DFT results

GeSiAs2Cl2 in C2, No. 5, (001) in-plane biaxial strain of +2.25% by PBE+D3(BJ) -> lattice constant a 7.992 Å, lattice constant b 11.29 Å, lattice constant c 5.152 Å, density 2.964 g/cm³, mean distance to the nearest neighbour 2.180 Å, shortest distance from Cl to its first shell of neighbours 2.093 Å
La2ScAlO6 in P4/mmm, at 4.5 GPa by LDA -> lattice constant a 3.869 Å, lattice constant c 7.611 Å, density 6.497 g/cm³, mean distance to the nearest neighbour 2.039 Å, shortest distance from Al to its first shell of neighbours 1.789 Å, longest distance from Al to its first shell of neighbours 1.934 Å
4H-SiC in P63mc, started as P63mc by PBE -> lattice constant a 3.093 Å, lattice constant c 10.12 Å, density 3.175 g/cm³, mean distance to the nearest neighbour 1.894 Å, shortest distance from Si to another atom 1.892 Å; vs observed: a = 3.081, c = 10.085 Å (4H), density 3.21 g/cm³ (4H)
TiMoN2 in Pmm2, No. 25 by PBEsol -> lattice constant a 2.752 Å, lattice constant b 2.845 Å, lattice constant c 4.910 Å, density 7.423 g/cm³, mean distance to the nearest neighbour 2.130 Å, shortest distance from N to its first shell of neighbours 2.130 Å
SnSiNSb in P3m1, No. 156, under an applied pressure of 6 GPa by rev-vdW-DF2 -> lattice constant a 3.617 Å, lattice constant c 7.675 Å, density 5.395 g/cm³, mean distance to the nearest neighbour 2.083 Å, shortest distance from Sn to its first shell of neighbours 2.322 Å, longest distance from Sn to its first shell of neighbours 2.322 Å
HgZnSeTe in Pmm2, No. 25 by PBE -> lattice constant a 4.347 Å, lattice constant b 4.400 Å, lattice constant c 6.242 Å, density 6.573 g/cm³, mean distance to the nearest neighbour 2.617 Å
Mo4S5Te3 in Pm, +1% uniaxial strain along [010] by PBE+D3(BJ) -> lattice constant a 5.641 Å, lattice constant b 3.305 Å, lattice constant c 12.80 Å, density 6.448 g/cm³, mean distance to the nearest neighbour 2.480 Å, shortest distance from Te to its first shell of neighbours 2.688 Å
CsTlCl3 in Fm-3m, No. 225 by r²SCAN -> lattice constant a 11.16 Å, density 4.234 g/cm³, mean distance to the nearest neighbour 2.913 Å